Simulation summary

Y4PS3 [Cmmm]; DFT (r2SCAN); VLT (10 nm film) 87 %; hyperbolic spectral bandwidth Δ(ħω) 0.00 eV; ⟨ε_2^inter⟩ (800–2500 nm) 10
EuLu2Po4 [P2/m]; r2SCAN+rVV10; EFG tensor eigenvalue V_zz for Eu -4.20 ×10²¹ V/m²; asymmetry parameter of the electric field gradient at Eu 0.35; absolute value of the nuclear quadrupole coupling constant of europium 91.6 MHz; highest nuclear quadrupole resonance frequency of europium 26.9 MHz
Ba5PuN4H2 [Amm2]; DFT (r2SCAN); NN Pu–N separation 2.20 Å; NN Ba–N separation 2.56 Å; NN Ba–H separation 2.83 Å
C11H13BrN2O2 [P21]; r2SCAN+rVV10; ΔE(VB1–VB2) 0.00 eV
C15H19N [P-1]; r2SCAN+rVV10; electron density-of-states effective mass 8.5 m₀; 300 K effective density of conduction-band states N_C 6.2e+20 cm⁻³; energy separation between the two lowest conduction bands 0.00 eV; effective mass of a hole (m*_h) 6.3 m₀; density of states effective mass of holes 8.6 m₀; N_v at 300 K 6.3e+20 cm⁻³
Sc3Ru2Zn [P-3m1]; DFT (r2SCAN); L* 74; CIELAB a* (+ red, − green) 0.00; CIELAB b* 4; metric chroma C*_ab 4
CaPd4CuGa2 [R-3m]; DFT (r2SCAN); calcium 3d density of states at the Fermi energy per eV per calcium atom 0.32; palladium 4d density of states at the Fermi energy per eV per palladium atom 0.25; copper 3d density of states at the Fermi energy per eV per copper atom 0.15; gallium 4s density of states at the Fermi energy per eV per gallium atom 0.072; gallium 4p density of states at the Fermi energy per eV per gallium atom 0.61
SiO2 [I-4]; r2SCAN shifted to the HSE06 gap; refractive index in the long-wavelength limit 1.43; high-frequency relative permittivity 2.04; index of refraction n for 589 nm light 1.44; optical anisotropy Δn in the long-wavelength limit 0.003; optical anisotropy Δn (589 nm) 0.003; Abbe number 89 [measured: SiO2 (amorphous): electronic permittivity = 2.13; SiO2 (quartz, P3121): refractive index = 1.5418 (at 656.3 nm, 293 K), size of the birefringence = 0.009 (approximate value)]
Ba5PbS6 [C2/m]; r2SCAN+rVV10; average Bader volume per Ba atom 27.4 Å^3; average Bader volume per Pb atom 27.2 Å^3; average Bader volume per S atom 35.7 Å^3
AmBr2 [Pnma]; r2SCAN+rVV10; N_v at 300 K 5.9e+20 cm⁻³; ΔE to next VB (same spin) 0.00 eV
Cu2MnBr6 [C2/c]; r2SCAN+U+rVV10; average spin moment per Cu atom including induced moments 1 μB; average spin moment per Mn atom including induced moments 5 μB
Pd4Ge3Si [Pm]; DFT (r2SCAN); EFG tensor eigenvalue V_zz for Si -2.61 ×10²¹ V/m²; asymmetry parameter of the electric field gradient at Si 0.47
TbHoZn2As2O2 [P4mm]; DFT (r2SCAN); volume per atom 17.1 Å³ per atom
Fr3TcO4 [Pmn21]; r2SCAN+rVV10; number of electrons in occupied 4d states per Tc atom 4.7; band center ε_4d − E_VBM of occupied Tc states -5.00 eV; number of electrons in occupied 2p states per O atom 5.0; band center ε_2p − E_VBM of occupied O states -4.34 eV
GdScSi [I4/mmm]; DFT (r2SCAN); elastic constant C11 128 GPa; elastic constant C12 48.5 GPa; elastic constant C13 39.5 GPa; elastic constant C33 173 GPa; elastic constant C44 47.5 GPa; elastic constant C66 73.2 GPa
C8H10Li4O13 [C2221]; r2SCAN+rVV10; E_f -1.17 eV/atom
Ti2Mn3Ge [P63/mmc]; DFT (r2SCAN); imaginary part of the dielectric constant due to interband transitions at 0.5 eV 51; imaginary part of the dielectric constant due to interband transitions at 0.75 eV 49; imaginary part of the dielectric constant due to interband transitions at 1 eV 45; imaginary part of the dielectric constant due to interband transitions at 1.25 eV 39; imaginary part of the dielectric constant due to interband transitions at 1.5 eV 32; imaginary part of the dielectric constant due to interband transitions at 2 eV 23
RbAgGa2Br8 [P-3]; r2SCAN+rVV10; volume per atom 31.0 Å³ per atom
RbBe2(BO3)F2 [R32]; DFT (r2SCAN); electron density-of-states effective mass 0.55 m₀; 300 K effective density of conduction-band states N_C 1e+19 cm⁻³; energy separation between the two lowest conduction bands 1.97 eV; effective mass of a hole (m*_h) 3.6 m₀; density of states effective mass of holes 7.3 m₀; N_v at 300 K 5e+20 cm⁻³
Ba2Pd6AlB [R-3m]; DFT (r2SCAN); volume per atom 19.6 Å³ per atom
Ba3CeFe2O8 [P-3m1]; r2SCAN+U; NN Fe–O separation 1.79 Å; NN Ce–O separation 2.23 Å; NN Ba–O separation 2.38 Å
NaLaScNbO6 [C2/m]; r2SCAN shifted to the HSE06 gap; n (λ = 589 nm, E nearly ⊥ ab) 2.08; refractive index n at 6° from [100] (λ = 589 nm) 2.12; refractive index along the b axis at 589 nm 2.13
CsCaYF6 [Imma]; DFT (r2SCAN); effective mass of holes in the a direction 6.3 m₀; hole effective mass along [001] 41 m₀
Mg6RhCu5 [Cmmm]; DFT (r2SCAN); Re(ε) at 633 nm -14; ε_2 at 633 nm 15
Hf2TiGa [P4/mmm]; DFT (r2SCAN); number of electrons in occupied 4p states per Ga atom 2.5; mean energy of the filled gallium 4p states measured from the Fermi level -2.76 eV
Ag2(NH3)(N5)2 [P21/c]; hybrid DFT (HSE06); calculated direct gap E_g^dir 4.92 eV; calculated band gap in the presence of spin-orbit coupling 4.87 eV
Cl [Cmce]; hybrid DFT (HSE06); calculated electronic band gap 3.80 eV
K2Zn3(SeO3)4 [C2/c]; DFT (r2SCAN); EFG tensor eigenvalue V_zz for K 1.41 ×10²¹ V/m²; asymmetry parameter of the electric field gradient at K 0.20; absolute value of the nuclear quadrupole coupling constant of potassium 2.05 MHz; highest nuclear quadrupole resonance frequency of potassium 1.03 MHz
wurtzite ZnS; hybrid DFT (HSE06); calculated direct gap E_g^dir 3.44 eV; calculated band gap in the presence of spin-orbit coupling 3.42 eV [measured: band gap = 3.91 eV (2H, 2 K, gap at Gamma)]
La2ZnCoO6 [R-3]; r2SCAN+U shifted to the HSE06 gap; refractive index in the long-wavelength limit 2.53; high-frequency relative permittivity 6.42; index of refraction n for 589 nm light 2.80; optical anisotropy Δn in the long-wavelength limit 0.039; optical anisotropy Δn (589 nm) 0.052; photon energy at which the direct absorption coefficient reaches 1 μm⁻¹ 2.60 eV
C11H15Cl2NO6 [P-1]; r2SCAN + SOC; SOC-induced valence-band spin splitting 0.00 meV; k-linear spin-splitting coefficient of the valence band 0.00 eV Å; spin splitting Δ_CB 0.00 meV; spin-splitting coefficient α_CB 0.00 eV Å
NaPb2NpTe4 [P2/m]; r2SCAN+rVV10 shifted to the HSE06 gap; refractive index in the long-wavelength limit 3.31; high-frequency relative permittivity 11.0; index of refraction n for 589 nm light 4.36; optical anisotropy Δn in the long-wavelength limit 0.183; optical anisotropy Δn (589 nm) 0.494; photon energy at which the direct absorption coefficient reaches 1 μm⁻¹ 1.86 eV